| formula | space group | system | method | remark | result |
|---|---|---|---|---|---|
| cubic Nb3Al2N | P4132 | r2SCAN-relaxed structure | r²SCAN | - | product of bulk resistivity and electron mean free path, ρ₀λ, for constant mean free path 37.0 ×10⁻¹⁶ Ω m² |
| Pt7Cu | Fm-3m | - | GGA-PBEsol | not checked against measurements | product of bulk resistivity and electron mean free path, ρ₀λ, for constant mean free path 4.86 ×10⁻¹⁶ Ω m² |
| LaMg4Cu | P-62m | r2SCAN structure | r²SCAN with spin–orbit coupling | - | product of bulk resistivity and electron mean free path for current along a, with constant mean free path 36.6 ×10⁻¹⁶ Ω m²; ρλ along the c axis at constant λ 9.90 ×10⁻¹⁶ Ω m²; resistivity-mean free path product ρλ in the constant-λ approximation (from the orientationally averaged conductivity) 19.3 ×10⁻¹⁶ Ω m² |
| LiTi3S6 | P-3m1 | r2SCAN structure | HSE06 | without dispersion, so weakly bound layers or chains may lie too far apart | product of bulk resistivity and electron mean free path for current along a, with constant mean free path 21.1 ×10⁻¹⁶ Ω m²; ρλ along the c axis at constant λ 2520 ×10⁻¹⁶ Ω m²; resistivity-mean free path product ρλ in the constant-λ approximation (from the orientationally averaged conductivity) 31.6 ×10⁻¹⁶ Ω m² |
| orthorhombic LaAu | Cmcm | r²SCAN meta-GGA geometry, axes labelled b, c, a from longest to shortest | r²SCAN with spin–orbit coupling | - | product of bulk resistivity and electron mean free path for current along a, with constant mean free path 16.0 ×10⁻¹⁶ Ω m²; ρλ along the b axis at constant λ 19.6 ×10⁻¹⁶ Ω m²; ρλ along the c axis at constant λ 18.9 ×10⁻¹⁶ Ω m²; resistivity-mean free path product ρλ in the constant-λ approximation (from the orientationally averaged conductivity) 18.0 ×10⁻¹⁶ Ω m² |
| rock-salt ScAs | - | r2SCAN-relaxed structure | GGA-PBEsol | - | product of bulk resistivity and electron mean free path, ρ₀λ, for constant mean free path 39.9 ×10⁻¹⁶ Ω m² |
| Nb7P4 | C2/m | r2SCAN structure, axes b < c < a | r²SCAN | - | resistivity-mean free path product ρλ in the constant-λ approximation (from the orientationally averaged conductivity) 21.3 ×10⁻¹⁶ Ω m² |
| L12 Ni3Sn | Pm-3m | r2SCAN structure | GGA-PBEsol | - | product of bulk resistivity and electron mean free path, ρ₀λ, for constant mean free path 32.2 ×10⁻¹⁶ Ω m² |